Calculated properties

We ran PBEsol on orthorhombic Pt3Zn3As2 [Pmm2] (keeping the Pt3Zn3Sb2 lattice) and found that its mean distance to the nearest neighbour is 2.604 Å and its mean distance from the As site to its 12 nearest neighbours is 2.916 Å.
We ran PBEsol on rhombohedral ordered Si0.3Ge0.7 [R3m] and found that its calculated smallest direct gap is 0.485 eV.
We ran PET-MAD-S 1.6 (machine-learned potential) on hexagonal ZrMoN2 [P-6m2] and found that its volume is 10.8 Å³/atom.
We ran LDA on a two-dimensional crystal of AuAlSe2 (+3% in-plane biaxial strain) and found that its lowest optical phonon at the zone centre (negative if imaginary) is -39.00 cm⁻¹.
We ran PBE+U on monoclinic Ba2CoAlF9 [P2_1] and found that its volume is 14.7 Å³/atom.
When tetragonal Ca4SnAs [I4mm] is calculated with PBE+D3, the calculated band gap is 0.00 eV.
When LuCuSSe [I41md] is calculated with r²SCAN, the calculated band gap is 1.26 eV.
We ran PBEsol on monoclinic LiAgSiSe3 [Cc] (pressure: 6 GPa) and found that its density is 5.518 g/cm³, its mean distance to the nearest neighbour is 2.352 Å and its mean distance from the Si site to its 3 nearest neighbours is 2.272 Å.
When orthorhombic germanous oxide [Cmce] is calculated with rVV10, the density is 4.714 g/cm³, the mean distance to the nearest neighbour is 1.972 Å, the lattice constant a is 4.575 Å, the lattice constant b is 4.872 Å, the lattice constant c is 11.21 Å and the mean distance from the Ge site to its 4 nearest neighbours is 2.193 Å.
We ran PBEsol on trigonal AlWCO [P3m1] and found that its density of states within about 0.2 eV of the Fermi level is 0.429 states/eV per atom, its mean Fermi velocity is 3.299 10⁵ m/s, its Drude plasma energy (mean over directions) is 3.537 eV, its Drude plasma energy (in the basal plane) is 3.821 eV, its Drude plasma energy (along c) is 2.885 eV and its resistivity times mean free path, ρλ (mean over directions) is 14.55 10⁻¹⁶ Ω m².
When a two-dimensional crystal of Ge2P2Te (-1.2% in-plane biaxial strain) is calculated with LDA, the work function is 5.06 eV.
When tetragonal CsMn2B2 [I4/mmm] (keeping the CsMn2P2 lattice) is calculated with BLYP, the net magnetic moment is 0.68 μB/atom.
We ran r²SCAN+D3(BJ) on In4SeS3 [P1] (-0.75% biaxial strain in the (001) plane) and found that its volume is 24.3 Å³/atom.
We ran GFN1-xTB (tight binding) on monoclinic ordered Sn0.25Ge0.375Si0.375 [Cm] and found that its bulk modulus is 68 GPa.
When LuScTa2O8 [P2] is calculated with SCAN, the mean electron effective mass is 1.84 m_e.
When cubic Ti3AlN4 [Pm-3m] is calculated with PBE, the volume is 9.4 Å³/atom.